silicon (Si) (C2/m, No. 12), -0.8% biaxial strain in the (001) plane / DFT-PBEsol / lattice constant a 13.71 Å / lattice constant b 3.816 Å / lattice constant c 6.366 Å / density 2.256 g/cm³ / mean distance to the nearest neighbour 2.335 Å / shortest distance from Si to its first shell of neighbours 2.319 Å; vs experiment: unstrained Si (diamond cubic, Fd-3m): density = 2.34 g/cm³ (293 K)